Computed values

[DD-PBE0 on HSE06 geometries] beta-Si3N4, (B_Si + P_Si) complex, charge +1, spin 1/2, about C1 symmetry: net spin on all the B atoms = -0.01 electrons, net spin on all the N atoms = 1.01 electrons, net spin on all the P atoms = 0.00 electrons, net spin on all the Si atoms = 0.00 electrons
[hybrid DFT (HSE06)] cubic BN, V_B, charge -2, spin 1/2, about C3v symmetry: net spin on all the B atoms = -0.02 electrons, net spin on all the N atoms = 1.02 electrons
[r2SCAN on HSE06 geometries] wurtzite GaN (P63mc), B on Ga's site next to interstitial N, charge 0, spin 1/2, about Cs symmetry: net spin on all the B atoms = 0.00 electrons, net spin on all the Ga atoms = 0.05 electrons, net spin on all the N atoms = 0.95 electrons
[PBEsol on HSE06 geometries] diamond cubic Si (Fd-3m), (B_Si + V_Si) complex, charge 0, spin 1/2, about Cs symmetry: net spin on all the B atoms = 0.02 electrons, net spin on all the Si atoms = 0.98 electrons